DFT results

We ran r²SCAN on r²SCAN+rVV10 geometries on a Mo atom (bonded to 6 C) of intact adsorbed Mo(CO)6 on hydroxyl-terminated monoclinic HfO₂ (1̄11) (terminal OH: 2.3 nm⁻², bridging OH: 2.3 nm⁻², H₂O: 2.3 nm⁻²) (adsorbed at an areal density of 0.76/nm²) and found that its Bader charge of Mo (ground state) is 1.40 e, its Bader charge of Mo (with the core hole, counting its charge) is 1.12 e and its adsorbate's gain of Bader electrons with the core hole (which overstates the charge transfer) is 0.06. We ran RPBE//rev-vdW-DF2 on the reaction Rh(acac)(cod)* → Rh(CH3C(O)CHC(CH2)O)(cod)* + H* on Rh(111) precovered with 5.1 O per nm² (1.57 nm² cell, acac: acetylacetonate, cod: 1,5-cyclooctadiene) (remark: any barrier to entering the layer is left out) and found that its energy of the transition state relative to the gas-phase reactant is 2.11 eV. We ran HSE06 (partly with r²SCAN force constants) + T-matrix on a Co-for-B substitution in cubic BN (charge state 0, 2 unpaired spins) (remark: not checked against measurements; leaves out scattering by the defect's spin or reorientation; rough, as its electronic state depends on the k-points; the force constants are rough) and found that its lowest resonant phonon-scattering frequency (sharp or broad, from the scattering phase shifts) is 5.6 THz. We ran r²SCAN+rVV10 on the band of the bend of OH bonded to Si (one mode per cell) at the reacting site after the step O-HfCl3* + MeOH → O-HfCl2(OMe)* + HCl (earlier: HfCl4 binds at O-H and loses Cl as HCl) on low-cristobalite SiO₂(101) (single-silanol coverage: 4.9 nm⁻²) (in-plane cell area of 1.6 nm²) (remark: the product may have lower forms) and found that its share of the named motion in the band is 67 %. We ran DFT (r2SCAN) on an O atom (bonded to 4 Zn; 3.49 Å from the defect) at interstitial H (charge +1; as a hydroxyl; nearest metals Ga at 2.2 Å, Ga at 2.4 Å, Zn at 2.5 Å, Zn at 2.7 Å and Zn at 2.9 Å) in Ga-Zn-O in the amorphous phase (Ga:Zn at. ratio 1:2) (remark: such values missed their lab check; a learned potential made the glass; the sign means little, as η is near 1) and found that its quadrupole coupling C_Q of ¹⁷O is -1.33 MHz and its field-gradient asymmetry η is 0.95. We ran rev-vdW-DF2 on the band of the antisymmetric Si-C stretch of CH3 bonded to Si (mixed with the rock of CH3 bonded to Si; one mode per cell) at the reacting site after the step O-H* + SiMe3(NMe2) → O-SiMe3* + HNMe2 on Ge(100)-(2×1):H,OH (one of each per dimer, OH at the same end of every dimer in a row) (in-plane cell area of 1.3 nm²) (remark: the product may have lower forms) and found that its harmonic wavenumber is 671 cm-1. We ran harmonic transition-state theory on r²SCAN+rVV10//rev-vdW-DF2 on the reaction NiCp(NO)* → Ni(cyclo[CCHCHCHCH])(NO)* + H* on Al/Ni-terminated NiAl(110) precovered with 10.7 H per nm² (0.94 nm² cell) (remark: the same calculation in rev-vdW-DF2 missed its lab check on clean surfaces' barriers; the barrier may be too high, as the path starts above the reactants' lowest state; the layer rearranges into a higher form than its reference, and a lower one may exist; may be too fast, as any rise to the separated fragments isn't counted) and found that its log10 of the reaction probability per collision from the gas (300 °C, if the layer doesn't block it) is -4.5. When an O atom (bonded to 2 In and 1 Ga; 3.00 Å from the defect) at an O vacancy holding one H (charge +1; as H on metal; the missing O was bonded to 2 In and 2 Zn; nearest metals Zn at 1.9 Å, In at 2.0 Å, Zn at 2.3 Å, In at 2.4 Å and Ga at 3.4 Å) in amorphous phase of InGaZnO₄ (3 K/ps quench) is calculated with DFT (r2SCAN) (remark: not checked against measurements; a learned potential made the glass; without the cell's charged background, about 0.2 eV higher per unit of positive charge; with the core hole its sign may differ), the initial-state O 1s binding-energy shift (relative to its element's mean in the defect-free film) is 0.31 eV and the initial-state O 1s binding-energy shift (relative to the same atom without the defect) is 0.25 eV.